| compound | theory | remark | static dielectric constant |
|---|---|---|---|
| amorphous B58Si35Al7 oxide | r²SCAN | a learned potential made the glass | 3.733 |
| amorphous (ZrO2)0.91(ZnO)0.09 | r²SCAN | a learned potential made the glass | 22.742 |
| amorphous (La2O3)0.4(Ta2O5)0.36(Nb2O5)0.24 | r²SCAN | a learned potential made the glass | 20.130 |
| amorphous Si60Al40 oxynitride with 16% N | r²SCAN | a learned potential made the glass | 5.907 |